Q: What does rev-vdW-DF2 give for SnGe3S2Te2 [Pm]?
A: The average distance from Te to its 3 nearest neighbors is 2.844 Å.

Q: What does PBE+D3(BJ) give for SnTeSe [C2/m]?
A: The average distance from Te to its 3 nearest neighbors is 3.013 Å.